Q: What does WC give for IrMn [Cmmm, orthorhombic] (remark: not the ground state)?
A: The near-Fermi-level density of states (DOS, window half-width ≈ 0.2 eV) is 0.942 states/eV per atom, the average electron speed at the Fermi level is 4.634 10⁵ m/s, the spin polarisation in the vicinity of the Fermi level is 13.13 % and the max. atomic spin moment m<sub>s</sub> is 3.224 μB.

Task: estimate the DFT (PBEsol) result for NaCuZnO<sub>2</sub> [I4mm, tetragonal] (at p = 7.5 GPa).
Answer: near-Fermi-level density of states (DOS, window half-width ≈ 0.2 eV) 0.147 states/eV per atom